- ε-gallium monoselenide, 2D slab, layer count 3: r²SCAN+rVV10 CBM depth below vacuum 3.91 eV [expt.: GaSe (phase not stated): electron affinity = 3.35 eV]
- Li5CuNb2S8 (P1), close pair: DFT (PBEsol) energy of the pair relative to the two isolated defects 0.011 eV
- monoclinic HfTi$_2$VO$_8$ (Pm), $\mathrm{Fe_{Ti}}$ (site 2 of 2), 1 in every 4 substituted: DFT (PBEsol) unit-cell parameter a 5.922 Å, b-axis lattice constant 3.719 Å, cell length c 9.251 Å, average of the 5 shortest interatomic distances from the doping site 1.967 Å, ΔV$_{atom}$/V$_{atom}$ -0.916 %
- WMoN2 (P3m1), (11-20) surface, 5.9 Å film: r2SCAN meta-GGA CBM depth below vacuum 3.97 eV
- orthorhombic GaAlSb$_2$(010) slab (Pmc2$_1$), thickness t = 7.6 Å: PBE+D3(BJ) ionization potential (IP) 4.62 eV
- Li2TaNbO6 (R3): DFT (PBE) (remark: doubtful: it includes the strain energy of another functional's geometry) energy of mixing ΔE$_{mix}$ (reference states: LiNbO$_3$ and LiTaO$_3$, both in space group R3c) 2.384 meV atom⁻¹
- triclinic SnGe$_3$Si$_8$ (P1): DFT (PBE) (remark: doubtful: it includes the strain energy of another functional's geometry) energy of mixing ΔE$_{mix}$ (reference states: GeSi$_2$ and SnSi$_2$, both in space group C2/m) 9.007 meV atom⁻¹
- rhombohedral Zr$_4$O$_4$TeS$_3$ (R3): DFT (PBE) density 5.454 g/cm³, average nearest-neighbor distance 2.283 Å, unit-cell parameter a 8.327 Å, cell length c 9.927 Å, average bond length from S to its 11 closest atoms 2.978 Å, average bond length from Te to its 11 closest atoms 3.074 Å